Calculated properties

* MnFe4PtNi2 (space group Cm): LDA (remark: doubtful: it includes the strain energy of another functional's geometry) formation enthalpy 0.1 eV/atom